First-principles data

[r²SCAN+rVV10] HI on unpassivated, bare Rh(111), intact molecule, surface coverage 1.01 nm^-2 (remark: at best metastable, as a reacted form is lower in r2SCAN+rVV10): closest bonding distance of adsorbate I to surface Rh = 2.63 angstrom, largest change in I-H bond length on adsorption = 0.074 angstrom